Computed values

- FeCo3B2 (Fmm2, orthorhombic): r2SCAN Co–neighbour distance averaged over the 15 closest atoms 2.464 Å
- Fe3Co2Ni3B4 (Cm, monoclinic): PBEsol Co–neighbour distance averaged over the 15 closest atoms 2.444 Å, Fe–neighbour distance averaged over the 15 closest atoms 2.447 Å